Sr2LaAu6 (P6/mmm)
functional: DFT-r2SCAN
total DOS at the Fermi energy calculated with SOC: 0.49 per eV per atom

orthorhombic VI$_2$Br (Amm2, #38)
functional: r²SCAN+U+rVV10
b-axis hole effective mass: 0.99 m₀
c-axis hole effective mass: 1.9 m₀
hole eff. mass (a direction): 2.0 m₀